## ordered Hf0.5Zr0.5O2 (No. 7), gallium-vacancy pair (Ga(Hf)–Va(O)), at an O site coordinated by 2 Hf and 1 Zr (mean distance 2.11 Å), magnetic moment 0 μB in charge state +1 and 1 μB in charge state 0, metastable configuration in charge state +1
HSE06 results
remark: one charge is never the lowest (negative U); such energies were too low in their lab check
vertical emission energy for radiative capture of an electron by the defect in charge state +1: 0.35 eV
vertical photoionisation energy for electron release from charge state 0: 2.97 eV